crystal & functional & remark & electron injection barrier [eV] & hole injection barrier [eV] \\
\hline
SrHg (100)/CsN₃ (100) & r2SCAN+rVV10 with HSE06 band edges & this method failed a lab check: a barrier's change between two metals on one substrate & 0.779 & 4.62 \\
Im-3m Ta(110) on C2/m Al2O3(100), fit 2 & r2SCAN+rVV10 with HSE06 band edges & this method failed a lab check: a barrier's change between two metals on one substrate & 2.03 & 4.61 \\
Fm-3m Cu(111) on P-3m1 La2O3(0001) & r2SCAN+rVV10 with HSE06 band edges & this method failed a lab check: a barrier's change between two metals on one substrate & 1.90 & 3.38 \\
Ti on SiGe(110) & r2SCAN with HSE06 band edges & - & 0.601 & 0.433 \\
Au (100)/Pr₂O₂Se (0001) & r2SCAN+rVV10 with HSE06 band edges & this method failed a lab check: a barrier's change between two metals on one substrate; 4f levels left out & 2.03 & 0.976 \\
Au (110)/SiGe (110) & r2SCAN+rVV10 with HSE06 band edges & this method failed a lab check: a barrier's change between two metals on one substrate & 0.762 & 0.246 \\
Fm-3m TiN(100) on Fm-3m Cs2GeF6(110) & r2SCAN+rVV10 with HSE06 band edges & this method failed a lab check: a barrier's change between two metals on one substrate & 0.858 & 7.94 \\
Au (110)/CuGaTe₂ (110) & r2SCAN+rVV10 with HSE06 band edges & this method failed a lab check: a barrier's change between two metals on one substrate & 0.843 & 0.357 \\
TaIr₃ (111)/rhombohedral MoS₂ (0001) & r2SCAN+rVV10 with HSE06 band edges & this method failed a lab check: a barrier's change between two metals on one substrate & 0.481 & 0.930 \\
monolayer WSi2N4 on Ni(100) & r2SCAN+rVV10 with HSE06 band edges & this method failed a lab check: a barrier's change between two contacts, against spectra & 0.360 & 2.33 \\
MoSi₂ (001)/AgScO₂ (01-12) & r2SCAN+rVV10 with HSE06 band edges & this method failed a lab check: a barrier's change between two metals on one substrate & 0.742 & 2.78 \\
AuSn (10-10)/BaSrTi₂O₆ (110) [perovskite (100)] & r2SCAN+rVV10 with HSE06 band edges & this method failed a lab check: a barrier's change between two metals on one substrate & 0.152 & 3.15 \\
Sn (100)/AlInAs₂ (100) [zincblende (110)] & r2SCAN+rVV10 with HSE06 band edges & this method failed a lab check: a barrier's change between two metals on one substrate & 0.685 & 0.713 \\
monolayer MoSi2N4 on Tl(10-10) & r2SCAN+rVV10 with HSE06 band edges & this method failed a lab check: a barrier's change between two contacts, against spectra & 0.0842 & 2.29 \\
CuAu₃ (100)/MnSe (100) & r2SCAN+rVV10 with HSE06 band edges & this method failed a lab check: a barrier's change between two metals on one substrate & 1.44 & 0.754 \\
TaSi₂ (0001)/ZrS₂ (0001) & r2SCAN+rVV10 with HSE06 band edges & this method failed a lab check: a barrier's change between two metals on one substrate & 0.221 & 1.45 \\
Pm-3m NbRh3(110) on Ia-3 La2O3(110) & r2SCAN+rVV10 with HSE06 band edges & this method failed a lab check: a barrier's change between two metals on one substrate & 1.36 & 3.55 \\
Fe₃Al (111)/rhombohedral Al₂O₃ (0001) & r2SCAN+rVV10 with HSE06 band edges & this method failed a lab check: a barrier's change between two metals on one substrate & 3.38 & 4.81 \\
Nb (110)/Si₂N₂O (110) & r2SCAN+rVV10 with HSE06 band edges & this method failed a lab check: a barrier's change between two metals on one substrate & 3.27 & 3.38 \\
hexagonal La (0001)/t-HfO₂ (101) & r2SCAN+rVV10 with HSE06 band edges & this method failed a lab check: a barrier's change between two metals on one substrate & 0.749 & 5.56 \\
Pm-3m TbHg(111) on Pnnm OsAs2(010) & r2SCAN+rVV10 with HSE06 band edges & this method failed a lab check: a barrier's change between two metals on one substrate; 4f levels left out & 0.317 & 0.937 \\
TiRu (110)/Cu₃NbS₄ (110) & r2SCAN+rVV10 with HSE06 band edges & this method failed a lab check: a barrier's change between two metals on one substrate & 0.709 & 1.87 \\
PtSb (10-10)/MgTe₂ (110) & r2SCAN+rVV10 with HSE06 band edges & this method failed a lab check: a barrier's change between two metals on one substrate & 0.983 & 0.759 \\
ZrAl₃ (001)/HgCdTe₂ (001) [zincblende (100)] & r2SCAN+rVV10 with HSE06 band edges & this method failed a lab check: a barrier's change between two metals on one substrate & -0.318 & 0.751 \\